DFT results

[DFT-PBE] Ba4As3 (I-43d), -3% uniaxial strain along [001]: density of states within about 0.4 eV of the Fermi level = 0.641 states/eV per atom
[DFT-PBEsol] CuCd5O6 (P31m): density = 6.568 g/cm³, mean distance to the nearest neighbour = 2.082 Å, lattice constant a = 6.145 Å, lattice constant c = 5.579 Å, mean distance from the Cu site to its 4 nearest neighbours = 1.951 Å
[DFT-PBEsol] ordered Sn0.25Ge0.625Si0.125 (I-42m), (001) in-plane biaxial strain of -2%: strain normal to the (001) plane = 1.701 %
[GFN1-xTB (tight binding)] PbSi2N4 (P2_1/m): volume = 13.7 Å³/atom